With rev-vdW-DF2, we obtain for the band of the O-H stretch of hydrogen-bonded OH bonded to Si (the lower in wavenumber of 2 such; one mode per cell) at the reacting site after the step O-H* + SiMe3(OMe) → O-SiMe2(OMe)* + CH4 on α-cristobalite SiO2(101) with 4.9 single silanols per nm² (1.6 nm² cell) (remark: such values missed their lab check in r2SCAN+rVV10; the product may have lower forms) a harmonic vibrational wavenumber ν̃ of 3286 cm⁻¹.
Calculations on the band of the Si-N stretch of NH2 bonded to Si (3 modes per cell) at the reacting site before the step N-H* + Si(nPr)(OMe)3 → N-Si(nPr)(OMe)2* + MeOH on β-Si3N4(0001) with 6.0 NH2/nm² and 6.0 NH/nm² (1.5 nm² cell) with DFT (PBEsol) (remark: such values missed their lab check in r2SCAN+rVV10) yield an intensity-weighted average harmonic wavenumber of 827 cm⁻¹.
Calculations on the band of the rock of CH3 bonded to N (the higher in wavenumber of 2 such; one mode per cell) at the reacting site after the step SiMe3(NMe2) → SiMe3* + NMe2* on bare monoclinic HfO2 (-111) slab (1.3 nm² cell) with r²SCAN+rVV10 (remark: such values missed their lab check in r2SCAN+rVV10; the product may have lower forms) yield a harmonic vibrational wavenumber ν̃ of 1205 cm⁻¹.